| formula | symmetry | system | theory | remark | result |
|---|---|---|---|---|---|
| Mo3 Ti5 | P4/mmm | (110) surface, t_film = 4.5 Å | DFT (LDA) | - | density of states within about 0.2 eV of the Fermi level 1.198 states/eV per atom |
| Co1 Cu1 | R-3m | - | PBEsol+SOC | - | magnetic moment 0.8 μB/atom |
| La3 N6 W2 | I4/mmm | (101) surface, t_film = 11.7 Å | DFT-r2SCAN | - | density of states within about 0.2 eV of the Fermi level 0.242 states/eV per atom |
| Se2 Te1 Y2 | Immm | phosphorus-on-tellurium substitution, 1 out of 7 | vdW-DF-C09 | doubtful: it includes the strain energy of another functional's geometry | substitution energy 1.7 eV |